We ran r2SCAN on LiVO2(TeO3) (space group P212121) and found that its highest phonon frequency ω<sub>max</sub> is 962 cm-1, its zone-center wavenumber ν<sub>LO</sub> of the highest longitudinal mode is 962 cm-1, its phonon band center is 381 cm-1, its Θ<sub>D</sub> from the first moment of the phonon DOS is 732 K, its max. phononic bandgap width is 70 cm-1 and its zero-point energy is 70.9 meV/atom.
When FeOF (space group Pnma) is calculated with r2SCAN+U, the highest phonon frequency ω<sub>max</sub> is 765 cm-1, the phonon band center is 338 cm-1, the Θ<sub>D</sub> from the first moment of the phonon DOS is 649 K, the max. phononic bandgap width is 0 cm-1, the zero-point energy is 62.9 meV/atom and the heat capacity per unit mass at constant volume and 298 K is 0.650 J g⁻¹ K⁻¹.
When Fe<sub>12</sub>CoGe<sub>3</sub> (space group Pm-3m, No. 221) is calculated with r2SCAN, the highest phonon frequency ω<sub>max</sub> is 303 cm-1, the phonon band center is 197 cm-1, the Θ<sub>D</sub> from the first moment of the phonon DOS is 377 K, the max. phononic bandgap width is 0 cm-1, the zero-point energy is 36.6 meV/atom and the heat capacity per unit mass at constant volume and 298 K is 0.388 J g⁻¹ K⁻¹.
We ran r2SCAN on double perovskite Ca<sub>2</sub>AlNbO<sub>6</sub> and found that its highest phonon frequency ω<sub>max</sub> is 831 cm-1, its phonon band center is 374 cm-1, its Θ<sub>D</sub> from the first moment of the phonon DOS is 717 K, its max. phononic bandgap width is 105 cm-1, its zero-point energy is 69.5 meV/atom and its heat capacity per unit mass at constant volume and 298 K is 0.635 J g⁻¹ K⁻¹.
When calcium triflate (CaC<sub>2</sub>S<sub>2</sub>O<sub>6</sub>F<sub>6</sub>) (space group R-3, No. 148) is calculated with r2SCAN+rVV10, the highest phonon frequency ω<sub>max</sub> is 1311 cm-1, the zone-center wavenumber ν<sub>LO</sub> of the highest longitudinal mode is 1311 cm-1, the phonon band center is 514 cm-1, the Θ<sub>D</sub> from the first moment of the phonon DOS is 985 K, the max. phononic bandgap width is 254 cm-1 and the zero-point energy is 95.5 meV/atom.
When Sr2Ni(BO3)2 (space group C2/m) is calculated with r2SCAN+U, the highest phonon frequency ω<sub>max</sub> is 1374 cm-1, the zone-center wavenumber ν<sub>LO</sub> of the highest longitudinal mode is 1373 cm-1, the phonon band center is 465 cm-1, the Θ<sub>D</sub> from the first moment of the phonon DOS is 892 K, the max. phononic bandgap width is 230 cm-1 and the zero-point energy is 86.5 meV/atom.
We ran r2SCAN on monoclinic Sr<sub>2</sub>CaWO<sub>6</sub> and found that its highest phonon frequency ω<sub>max</sub> is 817 cm-1, its phonon band center is 316 cm-1, its Θ<sub>D</sub> from the first moment of the phonon DOS is 605 K, its max. phononic bandgap width is 86 cm-1, its zero-point energy is 58.7 meV/atom and its heat capacity per unit mass at constant volume and 298 K is 0.404 J g⁻¹ K⁻¹.
When STAS (Sr<sub>3</sub>Al<sub>3</sub>TaSi<sub>2</sub>O<sub>14</sub>) is calculated with r2SCAN, the highest phonon frequency ω<sub>max</sub> is 1050 cm-1, the zone-center wavenumber ν<sub>LO</sub> of the highest longitudinal mode is 1050 cm-1, the phonon band center is 432 cm-1, the Θ<sub>D</sub> from the first moment of the phonon DOS is 829 K, the max. phononic bandgap width is 29 cm-1 and the zero-point energy is 80.4 meV/atom.
We ran r2SCAN+rVV10 on Sn4TeSeS2 (space group P2/m) (remark: has imaginary modes; may be too low, without LO-TO splitting) and found that its highest phonon frequency ω<sub>max</sub> is 217 cm-1.
When hexagonal Li3P (space group P63/mmc) is calculated with r2SCAN, the highest phonon frequency ω<sub>max</sub> is 527 cm-1, the zone-center wavenumber ν<sub>LO</sub> of the highest longitudinal mode is 500 cm-1, the phonon band center is 305 cm-1, the Θ<sub>D</sub> from the first moment of the phonon DOS is 584 K, the max. phononic bandgap width is 0 cm-1 and the zero-point energy is 56.6 meV/atom.
We ran r2SCAN+rVV10 on C4H9CuNO3 (space group P21/c) and found that its highest phonon frequency ω<sub>max</sub> is 3415 cm-1, its zone-center wavenumber ν<sub>LO</sub> of the highest longitudinal mode is 3415 cm-1, its phonon band center is 1167 cm-1, its Θ<sub>D</sub> from the first moment of the phonon DOS is 2238 K, its max. phononic bandgap width is 1262 cm-1 and its zero-point energy is 217.0 meV/atom.
When Na<sub>2</sub>BO<sub>2</sub>(OH) (space group Pnma, No. 62) is calculated with r2SCAN, the highest phonon frequency ω<sub>max</sub> is 2697 cm-1, the zone-center wavenumber ν<sub>LO</sub> of the highest longitudinal mode is 2697 cm-1, the phonon band center is 619 cm-1, the Θ<sub>D</sub> from the first moment of the phonon DOS is 1187 K, the max. phononic bandgap width is 930 cm-1 and the zero-point energy is 115.1 meV/atom.
When Ge<sub>3</sub>O<sub>4</sub> (space group P4<sub>2</sub>/mbc, No. 135) is calculated with r2SCAN, the highest phonon frequency ω<sub>max</sub> is 704 cm-1, the phonon band center is 348 cm-1, the Θ<sub>D</sub> from the first moment of the phonon DOS is 668 K, the max. phononic bandgap width is 0 cm-1, the zero-point energy is 64.8 meV/atom and the heat capacity per unit mass at constant volume and 298 K is 0.478 J g⁻¹ K⁻¹.
When Ba2CaSe3 (space group P-3m1) is calculated with r2SCAN+rVV10, the highest phonon frequency ω<sub>max</sub> is 233 cm-1, the zone-center wavenumber ν<sub>LO</sub> of the highest longitudinal mode is 233 cm-1, the phonon band center is 114 cm-1, the Θ<sub>D</sub> from the first moment of the phonon DOS is 219 K, the max. phononic bandgap width is 0 cm-1 and the zero-point energy is 21.2 meV/atom.
We ran r2SCAN on Zn<sub>4</sub>P<sub>6</sub>N<sub>12</sub>Te (space group I-43m, No. 217) and found that its highest phonon frequency ω<sub>max</sub> is 1161 cm-1, its phonon band center is 540 cm-1, its Θ<sub>D</sub> from the first moment of the phonon DOS is 1036 K, its max. phononic bandgap width is 46 cm-1, its zero-point energy is 100.4 meV/atom and its heat capacity per unit mass at constant volume and 298 K is 0.466 J g⁻¹ K⁻¹.
We ran r2SCAN on BaCr<sub>2</sub>S<sub>3</sub> (space group Cmcm, No. 63) (remark: may be too low, without LO-TO splitting) and found that its highest phonon frequency ω<sub>max</sub> is 412 cm-1.
When Mg7Si8O22(O2) (space group C2/m) is calculated with r2SCAN, the highest phonon frequency ω<sub>max</sub> is 1180 cm-1, the zone-center wavenumber ν<sub>LO</sub> of the highest longitudinal mode is 1180 cm-1, the phonon band center is 502 cm-1, the Θ<sub>D</sub> from the first moment of the phonon DOS is 963 K, the max. phononic bandgap width is 82 cm-1 and the zero-point energy is 93.3 meV/atom.
We ran r2SCAN on Au3In (space group Pmmn) and found that its highest phonon frequency ω<sub>max</sub> is 149 cm-1, its phonon band center is 75 cm-1, its Θ<sub>D</sub> from the first moment of the phonon DOS is 145 K, its max. phononic bandgap width is 0 cm-1, its zero-point energy is 14.0 meV/atom and its heat capacity per unit mass at constant volume and 298 K is 0.139 J g⁻¹ K⁻¹.
When Ba<sub>7</sub>Bi(BO<sub>3</sub>)<sub>6</sub> (space group R-3, No. 148) is calculated with r2SCAN (remark: may be too low, without LO-TO splitting), the highest phonon frequency ω<sub>max</sub> is 1327 cm-1.
When gadolinium cuprate (Gd<sub>2</sub>CuO<sub>4</sub>) (space group Cmce, No. 64) is calculated with r2SCAN, the highest phonon frequency ω<sub>max</sub> is 607 cm-1, the phonon band center is 294 cm-1, the Θ<sub>D</sub> from the first moment of the phonon DOS is 565 K, the max. phononic bandgap width is 0 cm-1, the zero-point energy is 54.7 meV/atom and the heat capacity per unit mass at constant volume and 298 K is 0.326 J g⁻¹ K⁻¹.
When orthorhombic lithium titanyl phosphate is calculated with r2SCAN, the highest phonon frequency ω<sub>max</sub> is 1187 cm-1, the zone-center wavenumber ν<sub>LO</sub> of the highest longitudinal mode is 1187 cm-1, the phonon band center is 476 cm-1, the Θ<sub>D</sub> from the first moment of the phonon DOS is 912 K, the max. phononic bandgap width is 104 cm-1 and the zero-point energy is 88.4 meV/atom.
When rubidium neodymium tetraphosphate (RbNdP<sub>4</sub>O<sub>12</sub>) (space group C2/c, No. 15) is calculated with r2SCAN, the highest phonon frequency ω<sub>max</sub> is 1350 cm-1, the phonon band center is 502 cm-1, the Θ<sub>D</sub> from the first moment of the phonon DOS is 964 K, the max. phononic bandgap width is 102 cm-1, the zero-point energy is 93.5 meV/atom and the heat capacity per unit mass at constant volume and 298 K is 0.532 J g⁻¹ K⁻¹.
When lacroixite (NaAl(PO<sub>4</sub>)F) is calculated with r2SCAN, the highest phonon frequency ω<sub>max</sub> is 1173 cm-1, the zone-center wavenumber ν<sub>LO</sub> of the highest longitudinal mode is 1173 cm-1, the phonon band center is 482 cm-1, the Θ<sub>D</sub> from the first moment of the phonon DOS is 924 K, the max. phononic bandgap width is 292 cm-1 and the zero-point energy is 89.6 meV/atom.
When Pr<sub>3</sub>Si<sub>2</sub>O<sub>8</sub>Cl (space group C2/c, No. 15) is calculated with r2SCAN, the highest phonon frequency ω<sub>max</sub> is 1035 cm-1, the zone-center wavenumber ν<sub>LO</sub> of the highest longitudinal mode is 1035 cm-1, the phonon band center is 395 cm-1, the Θ<sub>D</sub> from the first moment of the phonon DOS is 757 K, the max. phononic bandgap width is 242 cm-1 and the zero-point energy is 73.4 meV/atom.